First-principles data

We ran HISS on ScInZr2O4 (Cmmm, #65) and found that its average volume per atom is 13.0 Å³/atom.
When stannite CuMn2InSe4 (-1.5% (001) biaxial strain) is calculated with HSE06 hybrid DFT, the average volume per atom is 25.1 Å³/atom.
When Zr4AlSiN2 (P-6m2) is calculated with PET-MAD-S 1.6 (machine-learned potential), the average volume per atom is 16.0 Å³/atom.
When LuScAsTe (R3m, #160) is calculated with r2SCAN meta-GGA, the average volume per atom is 24.1 Å³/atom.